compound; space group; functional; result
Sc4FeIn; C2/c; r²SCAN; "scandium 3d density of states at the Fermi energy per eV per scandium atom 0.85; iron 3d density of states at the Fermi energy per eV per iron atom 0.56; indium 5s density of states at the Fermi energy per eV per indium atom 0.016; indium 5p density of states at the Fermi energy per eV per indium atom 0.45"
RaNpP2O8; C2/c, no. 15; r²SCAN+U; net magnetic moment μ 0.00 μB per atom
MnRhAl2; P4/mmm; r²SCAN; net magnetic moment μ 0.00 μB per atom
ZrPr2S5; Pnma, no. 62; r²SCAN; average volume per atom 21.9 Å³ per atom
AuV4C2S; P-6m2, no. 187; r²SCAN; product of resistivity and electron mean free path along the least favourable axis 21.1 ×10⁻¹⁶ Ω m²
CuP15; P-1, no. 2; r²SCAN+rVV10; electron effective mass m* 1.10 m₀
Mo3O16P3; P-1, no. 2; r²SCAN+U; effective mass of electrons at an angle of 14° to [10−1] 28 m₀
Cr5S4; I4/m; r²SCAN; average volume per atom 16.4 Å³ per atom
ZrCaAs2; R-3m, no. 166; r²SCAN; bulk modulus 77 GPa
AlNiCoSc; F-43m, no. 216; r²SCAN; "reflectance at 450 nm 42 %; reflectance at 550 nm 50 %; reflectance at 633 nm 51 %; reflectance at 650 nm 51 %"
TeSO4; C2/c, no. 15; r²SCAN+rVV10; energy separation between the two highest valence bands 0.61 eV
AuAgCs4Sb2; C2/m, no. 12; r²SCAN+rVV10; energy separation between the two highest valence bands 0.28 eV
ZnZrHf4; P4/mmm, no. 123; r²SCAN; "shear modulus 48.0 GPa; modulus of elasticity 125 GPa; Poisson's ratio 0.30; density ρ 11.4 g/cm^3; bulk modulus under hydrostatic loading 104 GPa; elastic anisotropy index Aᵁ 1.1"
AlAu6AgSr2; C2/m, no. 12; r²SCAN; ΔH_f -0.52 eV per atom
Tl2FeP2O6; C2/m; r²SCAN+U; "number of 6s electrons per thallium atom in filled states 1.9; occupied Tl 6s band centre relative to the VBM -3.43 eV; number of 6p electrons per thallium atom in filled states 0.6; occupied Tl 6p band centre relative to the VBM -4.35 eV; number of 3d electrons per iron atom in filled states 6.1; occupied Fe 3d band centre relative to the VBM -3.34 eV"
Tl3Cs2F5; C2/m, no. 12; r²SCAN with spin–orbit coupling; r2SCAN-calculated gap including spin-orbit effects 2.73 eV
Rb2CdPb; Cmcm; r²SCAN; "calculated E_g (direct) 0.48 eV; bandgap calculated with spin–orbit coupling (SOC) 0.34 eV"
AuRhMg4; C2/m, no. 12; r²SCAN; "C44 61.7 GPa; C55 45.7 GPa; C66 63.4 GPa; C15 -29.2 GPa; C25 -5.9 GPa; C35 19.3 GPa"
YScZr2P4; P2/m; r²SCAN; "V_zz at the Y nucleus 0.50 ×10²¹ V/m²; (V_xx − V_yy)/V_zz at the Y site 0.56; V_zz at the Sc nucleus 0.41 ×10²¹ V/m²; (V_xx − V_yy)/V_zz at the Sc site 0.45; Sc quadrupolar coupling constant C_Q (absolute value) 2.19 MHz; frequency of the uppermost Sc NQR line 0.459 MHz"
CrPdSe4; C2/m, no. 12; r²SCAN with spin–orbit coupling; "MAE density 0.65 MJ/m³; magneto-crystalline anisotropy energy E_MCA 0.50 meV per magnetic atom"
MgCu5Cl12; C2/m, no. 12; r²SCAN+U+rVV10; "average Bader volume per Cu atom 10.8 Å^3; average Bader volume per Mg atom 5.4 Å^3; average Bader volume per Cl atom 26.8 Å^3"
YSc2Zn3; P4/mmm; r²SCAN; "interband part of Im ε(ω) at a photon energy of 3 eV 13; interband part of Im ε(ω) at a photon energy of 5 eV 5.9"
Ga4Ir3RuLa2; P-4m2, no. 115; r²SCAN; bulk modulus 138 GPa
C14H10ClN3Pd; C2/c, no. 15; r²SCAN+rVV10; energy separation between the two highest valence bands 0.15 eV